First-principles data

Crystal, Functional, Remark, Activation barrier relative to the adsorbed reactant [eV]
Mo(PF₃)₂(a) → Mo(PF₃)(a) + PF₃(a) at the Si-terminated Mo₅Si₃(110) surface, r2SCAN+rVV10//rev-vdW-DF2, the same calculation in rev-vdW-DF2 missed its lab check; an earlier saddle may be higher, 1.92
SiHOC(CH₃)(CHC(CH₃)(O))(ads) → SiOC(CH₃)(CHC(CH₃)(O))(ads) + H(ads) on Pt(111), optB88-vdW//rev-vdW-DF2, the same calculation in rev-vdW-DF2 missed its lab check, 0.50